Simulation summary

Q: What does HISS+SOC give for rhombohedral AsCNaO [No. 148]?
A: The calculated minimum direct band gap is 2.896 eV.

Task: estimate the DFT-HSE06 result for trigonal CdS5Se3Zn7 [No. 156].
Answer: calculated minimum direct band gap 1.884 eV